Computed values

[r2SCAN+rVV10] BaBi2W2Mo2O16 (C2/c), no spin: energy of formation = -2.24 eV per atom
[r2SCAN] monoclinic radium strontium hydride (Ra6Sr7H26) (C2/m, #12): density = 4.51 g/cm³, energy above competing phases = 105 meV/atom, cohesive energy = 2.60 eV/atom